Computed values

| compound | space group | system | method | valence band maximum below the vacuum level [eV] |
|---|---|---|---|---|
| monoclinic Ga5P2As2Sb (010) surface | Cm, monoclinic | film thickness 4.0 Å | LDA | 5.34 |